{"compound": "PaRu2Au", "space_group": "P4/mmm", "method": "DFT (r2SCAN)", "interband ε2 (0.5 eV)": 23, "interband ε2 (0.75 eV)": 36, "interband ε2 (1 eV)": 31, "interband ε2 (1.25 eV)": 26, "interband ε2 (1.5 eV)": 23, "interband ε2 (2 eV)": 20}
{"compound": "ScZrPd2Zn2", "space_group": "P-3m1", "method": "DFT (r2SCAN)", "interband ε2 (0.5 eV)": 92, "interband ε2 (0.75 eV)": 61, "interband ε2 (1 eV)": 43, "interband ε2 (1.25 eV)": 24, "interband ε2 (1.5 eV)": 17, "interband ε2 (2 eV)": 16}
{"compound": "BaAg4In2", "space_group": "I4/mcm", "method": "DFT (r2SCAN)", "interband ε2 (3 eV)": 8.3, "interband ε2 (5 eV)": 3.9}
{"compound": "Y6IrSe3S2", "space_group": "C2/m", "method": "DFT (r2SCAN)", "interband ε2 (3 eV)": 5.1, "interband ε2 (5 eV)": 6.4}
{"compound": "Ta2Ni3Rh3", "space_group": "Pmmm", "method": "DFT (r2SCAN)", "interband ε2 (0.5 eV)": 26, "interband ε2 (0.75 eV)": 24, "interband ε2 (1 eV)": 33, "interband ε2 (1.25 eV)": 40, "interband ε2 (1.5 eV)": 33, "interband ε2 (2 eV)": 40}
{"compound": "Ba4Au3Bi", "space_group": "I4/mmm", "method": "DFT (r2SCAN)", "interband ε2 (0.5 eV)": 19, "interband ε2 (0.75 eV)": 11, "interband ε2 (1 eV)": 8.9, "interband ε2 (1.25 eV)": 13, "interband ε2 (1.5 eV)": 14, "interband ε2 (2 eV)": 14}
{"compound": "Ca2ZnAl3", "space_group": "Cm", "method": "DFT (r2SCAN)", "interband ε2 (0.5 eV)": 24, "interband ε2 (0.75 eV)": 36, "interband ε2 (1 eV)": 22, "interband ε2 (1.25 eV)": 19, "interband ε2 (1.5 eV)": 27, "interband ε2 (2 eV)": 30}
{"compound": "Ta4Ru5Al", "space_group": "P4/mmm", "method": "DFT (r2SCAN)", "interband ε2 (3 eV)": 26, "interband ε2 (5 eV)": 15}
{"compound": "Ni6SnGe", "space_group": "P4/mmm", "method": "DFT (r2SCAN)", "interband ε2 (0.5 eV)": 37, "interband ε2 (0.75 eV)": 66, "interband ε2 (1 eV)": 87, "interband ε2 (1.25 eV)": 67, "interband ε2 (1.5 eV)": 49, "interband ε2 (2 eV)": 21}
{"compound": "Pt12AgIn3", "space_group": "P4/mmm", "method": "DFT (r2SCAN)", "interband ε2 (3 eV)": 13, "interband ε2 (5 eV)": 5.8}
{"compound": "Ti5InAl4", "space_group": "P4/mmm", "method": "DFT (r2SCAN)", "interband ε2 (3 eV)": 12, "interband ε2 (5 eV)": 11}
{"compound": "TaPt9Ga2", "space_group": "P4/mmm", "method": "DFT (r2SCAN)", "interband ε2 (3 eV)": 22, "interband ε2 (5 eV)": 8.9}
{"compound": "Ti2RhGe2", "space_group": "C2/m", "method": "DFT (r2SCAN)", "interband ε2 (3 eV)": 13, "interband ε2 (5 eV)": 12}
{"compound": "Y4PdIn3", "space_group": "P4/mmm", "method": "DFT (r2SCAN)", "interband ε2 (0.5 eV)": 37, "interband ε2 (0.75 eV)": 41, "interband ε2 (1 eV)": 34, "interband ε2 (1.25 eV)": 25, "interband ε2 (1.5 eV)": 21, "interband ε2 (2 eV)": 18}
{"compound": "Mg6PdZn", "space_group": "I4/mmm", "method": "DFT (r2SCAN)", "interband ε2 (3 eV)": 4.6, "interband ε2 (5 eV)": 2.0}
{"compound": "Nb2Cu3Zn", "space_group": "P6_3/mmc", "method": "DFT (r2SCAN)", "interband ε2 (0.5 eV)": 70, "interband ε2 (0.75 eV)": 52, "interband ε2 (1 eV)": 43, "interband ε2 (1.25 eV)": 40, "interband ε2 (1.5 eV)": 36, "interband ε2 (2 eV)": 29}